Computed values

## 4H-SiC, point defect Cr_{C}, 4H, Cr_C(k), q = +1, 3 unpaired spins, relaxed to an off-site Cr_i–V_C-like geometry, no phonon–carrier scattering, orientational average
r²SCAN + T-matrix and Boltzmann transport results
remark: this method missed its lab check on dopants that give free carriers; the defect's scattering is probably a little low; leaves out scattering by the defect's spin or reorientation
defect concentration giving ΔκL/κL,0 = −10% at 300 K: 2e+18 per cm³
defect concentration giving ΔκL/κL,0 = −50% at 300 K: 3.7e+19 per cm³